wurtzite GaN in P63mc, hexagonal, zinc substituting for gallium neighboring a vacancy on the gallium sublattice; r²SCAN (remark: Zn_Ga–v_Ga(-4) may not be converged; Zn_Ga–v_Ga can rearrange into a lower defect); binding energy (positive if they attract) (Zn_Ga(-1) + v_Ga(-3) → Zn_Ga–v_Ga(-4)) -1.44 eV
monoclinic ZrO2 in P21/c, Al on Zr's site next to Ge on Zr's site; PBE0 (remark: the host may rearrange around Al_Zr–Ge_Zr(+1)); binding energy (positive if they attract) (Al_Zr(0) + Ge_Zr(+1) → Al_Zr–Ge_Zr(+1)) 0.55 eV